{"formula": "tetragonal Ag3MgCa4", "sg": "#123", "case": "neutral interstitial O, 32-atom cell, μi = μi(pure element)", "xc": "DFT (PBEsol)", "formation energy E_f [eV]": -4.78}
{"formula": "Ir2Si", "sg": "Pnma", "case": "Au substituting for Si, 1 in 8", "xc": "HISS", "D(E) averaged from about 0.4 eV below to about 0.4 eV above EF [states/eV per atom]": 0.271}
{"formula": "hexagonal CoRu4Mo", "sg": "#187", "case": "(11-20) surface, 5.4 Å slab", "xc": "DFT (PBEsol)", "work function Φ [eV]": 4.53}
{"formula": "rhombohedral In4CdMgO8", "sg": "#160", "xc": "hybrid DFT (HSE06)", "theoretical largest spacing between adjacent energy levels near the Fermi level [eV]": 2.144, "theoretical HOMO-LUMO gap [eV]": 2.144}
{"formula": "monoclinic Mo3NbS3Se5", "sg": "#8", "case": "Bi-on-S substitution (next to 2 Mo and 1 Nb), 1 out of 6", "xc": "HSE06+D3(BJ)", "remark": "doubtful: the average over energy may be far from the value at the Fermi level itself, and can even change the other way", "D(E) averaged from about 0.4 eV below to about 0.4 eV above EF [states/eV per atom]": 0.160}
{"formula": "Ti2NbAl5", "sg": "I4/mmm", "case": "In substituting for Al (next to 8 Al and 4 Nb), 1 in 25", "xc": "mBEEF", "D(E) averaged from about 0.4 eV below to about 0.4 eV above EF [states/eV per atom]": 0.536}
{"formula": "rhombohedral Ga2In5As7", "sg": "#160", "xc": "PBEsol+D3", "remark": "doubtful: it includes the strain energy of another functional's geometry", "ΔHf [eV atom⁻¹]": -0.23}
{"formula": "orthorhombic Os6TiTa2Mg3", "sg": "#65", "xc": "DFT (PBEsol)", "polycrystalline P-wave velocity [km s⁻¹]": 4.735, "polycrystalline transverse sound velocity [km s⁻¹]": 2.568, "Debye characteristic temperature from elastic data [K]": 345.3}
{"formula": "tetragonal germanium diselenide", "sg": "#122", "case": "Mo-on-Ge substitution, 1 out of 10", "xc": "r2SCAN+D3(BJ)", "ΔE_sub [eV]": 0.73}
{"formula": "Zr3Ti3CoS2", "sg": "P-62m", "xc": "hybrid DFT (HSE06)", "elastic stiffness constant C33 [GPa]": 260.9, "elastic stiffness constant C44 [GPa]": 112.8, "ω_max(Γ) of the simulation cell [cm^-1]": 304.7, "Poisson's ratio from the Hill-averaged bulk and shear moduli": 0.254, "polycrystalline P-wave velocity [km s⁻¹]": 6.637, "polycrystalline transverse sound velocity [km s⁻¹]": 3.814}
{"formula": "Pd3Al", "sg": "I4/mcm", "case": "(101) surface, 4.4 Å film", "xc": "hybrid DFT (HSE06)", "work function Φ [eV]": 4.95}
{"formula": "Mg6SiGe3", "sg": "Amm2", "xc": "PET-OMAD-S (machine-learned potential)", "ΔHf [eV atom⁻¹]": -0.14}